r²SCAN on r²SCAN+rVV10 geometries run on a free-standing (101) film of 8 cation layers cut from polar orthorhombic (Pca21) Hf0.5Zr0.5O2, polar axis c, Hf and Zr in alternate planes, with 1 × (F⁻ added on the positive face and H⁺ added on the negative face) per 37 Å² cell (remark: not checked against measurements; sensitive to the arrangement of H) finished: E_vac(P+ face) − E_vac(P− face) = 0.85 eV